Calculated properties

With evGW@r²SCAN, we obtain for trigonal sulfur (P3221) ((11-20)-plane biaxial strain: +1.5%) a calculated minimum direct band gap of 4.616 eV.

With LDA, we obtain for tetragonal Ba4PBiSe (I4mm) a calculated minimum direct band gap of 0.200 eV.

With HSE, we obtain for monoclinic PtSi2O4 (P21/c) ([100] axis strained uniaxially by -1%) a calculated minimum direct band gap of 2.227 eV.

With HSE, we obtain for rhombohedral Ge3Sn2S2Te3 (R3m) a calculated minimum direct band gap of 0.803 eV.

Calculations on triclinic C7H7N5O2S (P-1) with r²SCAN+D3(BJ) yield a calculated minimum direct band gap of 4.007 eV.

Calculations on trigonal Zn2SnSiW2O12 (P-3) with HSE yield a calculated minimum direct band gap of 3.981 eV.

With GW (G₀W₀@r²SCAN), we obtain for rhombohedral Zn5Be2S7 (R3m) a calculated minimum direct band gap of 3.959 eV.

With HSE, we obtain for rhombohedral Zn4Cd3S3Te4 (R3m) a calculated minimum direct band gap of 0.783 eV.